First-principles data

r2SCAN gives a 2D SnGeSSe sheet with the SnS prototype structure, Ge and S on the upper face and Sn and Se on the lower face (uniform polarization reversal at fixed lattice) (remark: not checked against measurements) a switching energy barrier of 633.67 meV per 4-atom cell.
PBEsol gives monolayer Pb2STe in the SnS structure, Pb and S on top, Pb and Te at the bottom (uniform polarization reversal at fixed lattice) (remark: not checked against measurements) a switching energy barrier of 23.07 meV per 4-atom cell.
LDA predicts that monolayer Sn2SeTe in the SnS structure, Sn and Se on top, Sn and Te at the bottom (uniform polarization reversal at fixed lattice) (remark: not checked against measurements) has a switching energy barrier of 5.67 meV per 4-atom cell.
PBEsol gives a 2D SnGeSeTe sheet with the SnS prototype structure, Ge and Te on the upper face and Sn and Se on the lower face (uniform polarization reversal at fixed lattice) (remark: not checked against measurements) a switching energy barrier of 1.71 meV per 4-atom cell.